DFT results

Co$_2$Si$_3$ [P-3m1, no. 164] was studied in r²SCAN, where its Co 3d orbital occupancy per atom equals 8.1, its band center ε_3d − E$_F$ of occupied Co states equals -3.01 eV, its Si 3p orbital occupancy per atom equals 2.8 and its band center ε_3p − E$_F$ of occupied Si states equals -5.86 eV.

Within r²SCAN, CaFeIrP$_2$ [I-4m2, no. 119] is found to have a ρλ figure of merit along the worst transport axis of 24.8 ×10⁻¹⁶ Ω m².

Within r²SCAN, Ca2NiRhGe4 [Amm2] is found to have a lightness (L*) of 71, a redness (a*) of 2, a CIELAB b* of 0.00 and a chroma in the CIE L*a*b* colour space of 2.

Within r²SCAN, TaCoIr [C2/m, no. 12] is found to have a m(Ta) of -0.06 μ_B.